Compound; Space group; Method; ε_2 at 0.5 eV excluding the intraband (Drude) term; ε_2 at 0.75 eV excluding the intraband (Drude) term; ε_2 at 1 eV excluding the intraband (Drude) term; ε_2 at 1.25 eV excluding the intraband (Drude) term; ε_2 at 1.5 eV excluding the intraband (Drude) term; ε_2 at 2 eV excluding the intraband (Drude) term
La2MgIr3Si4; P-4m2, #115; r2SCAN meta-GGA; 59; 56; 35; 27; 21; 11
Sr2CaPt4In3; P-4m2, #115; r2SCAN meta-GGA; 83; 45; 23; 21; 16; 11